Computed values

| formula | space group | system | theory | remark | result |
|---|---|---|---|---|---|
| monoclinic HfO2 | P21/c | Na on Hf's site, net spin 1 μB at charge 0 and 0 μB at charge -1, in a metastable form at charge 0 | DD-r2SCAN | such values missed their lab check | vertical emission energy for recombination of a conduction band electron with the defect in charge state 0 3.50 eV |
| substitutional S on Si sites at the (112)[1$\bar{1}$0] symmetric tilt grain boundary of C11b-WSi$_2$ | - | solute coverage of one atom per 0.82 nm² | GGA-PBEsol | not checked against measurements | Rice-Wang ΔW$_{sep}$ per solute, most favorable free-surface site on either side of the fracture (< 0 embrittling) -0.99 eV |
| low-density a-InGaZnO$_4$ model with ρ = 5.53 g·cm⁻³ | - | Zn atom (bonded to 4 O; 3.62 Å from the defect) at interstitial H (charge -1; as H on metal; nearest metals In at 1.9 Å, In at 2.0 Å, Zn at 2.2 Å, Ga at 3.2 Å and Zn at 3.3 Å) | LAK on r2SCAN geometries | such values missed their lab check; a learned potential made the glass; usually not the lowest form at this charge | QCC C_Q for Zn-67 29.5 MHz |
| amorphous Al$_2$O$_3$ film on amorphous InGaZn$_4$O$_7$ | - | mean line of the regular O atoms inside the amorphous InGaZn4O7 in a stack | PBEsol ΔSCF on HSE06 geometries | one small model of the interface | O 1s BE vs. amorphous InGaZn$_4$O$_7$ VBM (calibrated to one measured line) 529.07 eV |
| a-InGaZnO (In:Ga:Zn = 1:3:6) | - | Ga atom (neighbours O at 1.85, 1.88 and 1.90 Å; nearest metal In at 3.06 Å; 2.57 Å from the defect) with the most spin in its sphere at an O vacancy holding one H (charge 0; as H on metal; the missing O was bonded to 2 In, 1 Ga and 1 Zn; nearest metals In at 1.9 Å, Zn at 2.0 Å, Ga at 2.6 Å, In at 2.6 Å and Zn at 3.0 Å) | r²SCAN | not checked against measurements; a learned potential made the glass; this method's Ga and In couplings were 30 to 70% too small in two measured radicals; the isotropic part lacks core polarization; this form is never the stable one in HSE06 | isotropic component of the ⁶⁹Ga hyperfine coupling tensor 2588 MHz; principal hyperfine parameter A$_{ii}$(⁶⁹Ga), smallest by absolute value 2514 MHz; principal ⁶⁹Ga hyperfine coupling constant of intermediate magnitude 2517 MHz; ⁶⁹Ga hyperfine principal value (largest in magnitude) 2734 MHz |
| α-PbO$_2$-type TiO$_2$ supercell of 16 formula units with 1 Ti replaced by Be and another 2 by Ta | - | most stable arrangement identified, cell fully relaxed at 0 GPa | GGA-PBEsol | the same calculation in r2SCAN+rVV10 missed its lab check; the rutile cell is partly reconstructed; the rutile cell can't hold a distortion that may lower it; the α-PbO2-type cell is partly reconstructed; these methods wrongly put other TiO2 phases below rutile; the α-PbO2-type cell's phonons weren't tested | energy with the rutile phase taken as zero -3.3 meV per formula unit |
| bare Cu(111) | - | reaction HfCl4 → HfCl3* + Cl* at a full inhibitor layer of butanethiol (bound by BuSH → C4H9S* + ½ H2; 6.1 per nm²), 1.48 nm² cell | optB88-vdW//r2SCAN+rVV10 | not checked against measurements; a product has no bond to the surface, and might desorb; includes a rearrangement of the surface; the inhibitors move aside, over an unknown barrier | adsorbed-product state energy with respect to the isolated reactants 0.09 eV |
| isolated neutral Na–La atom pair | - | lowest state found, head-on (180° c.m. scattering), c.m. energies | scalar-relativistic PBE0 | not checked against measurements | distance of closest approach at 1 eV 2.329 angstrom; distance of closest approach at 3 eV 2.043 angstrom; distance of closest approach at 10 eV 1.701 angstrom; distance of closest approach at 30 eV 1.371 angstrom; distance of closest approach at 100 eV 1.010 angstrom; distance of closest approach at 300 eV 0.762 angstrom |
| 0.25 ML O(hcp)/Ru(0001)-(2×2) | - | Ru atom (in C9H9O3Ru; bonded to 7 C) of the adsorbed product of the step Ru(dmbd)(CO)3 → C9H9O3Ru* + H* (Ru(dmbd)(CO)3 dissociates at a C-H bond of one of the diene's methyls; dmbd = 2,3-dimethylbutadiene), adsorbate coverage of 0.99 per nm² | r2SCAN on r2SCAN+rVV10 geometries | the product may have lower forms | ground-state Bader charge of Ru 0.66 e; Bader charge on core-ionised Ru, counting the hole's positive charge 0.28 e; Bader electrons gained by the adsorbate upon core-hole creation (overestimates the charge transfer) 0.97 |
| amorphous In-Ga oxide (In:Ga = 1:5) | - | Ga atom (bonded to 4 O; to 5 O without the defect; 2.48 Å from the defect) at interstitial H (charge -1; as H on metal; nearest metals Ga at 1.5 Å, Ga at 2.5 Å, In at 2.5 Å, Ga at 3.0 Å and Ga at 3.2 Å) | HSE06 on r2SCAN geometries | such values missed their lab check; a learned potential made the glass; usually not the lowest form at this charge; includes a lasting rearrangement of the glass | gallium-71 quadrupolar coupling C_Q 16.4 MHz |
| amorphous SiO$_2$ structure of typical density obtained via bond-switching moves | - | one CO2 molecule | PBE0-D3(BJ) on r2SCAN+rVV10 geometries | not checked against measurements; the glass is a bond-switching model | gas permeation barrier, taken as the maximum insertion energy along the easiest path through the glass with respect to the free gas (median of 5 supercells) 0.75 eV; median diffusion activation energy E$_D$ (5 cells, maximum along the most favourable pathway through the glass, measured from the most stable site) 1.16 eV |
| bare TiN(100) surface | - | Cl atom (bonded to Mo) of intact adsorbed MoCl5, adsorbate coverage of 0.86 per nm² | r2SCAN+rVV10 | may be in another magnetic state | Cl–Mo bond length 2.34 angstrom; height relative to the topmost heavy atom of the surface before adsorption 4.6 angstrom |